When In-site Au (Au_In) in InP (indium(III) phosphide) (charge -2, atom: In with 4 P at 2.52 to 2.58 Å, 4.1 Å from the defect) is calculated with r2SCAN, the net Bader charge on In in the ground state is 0.81 e and the Bader charge difference Δq of In (defective minus pristine crystal) is -0.01 e.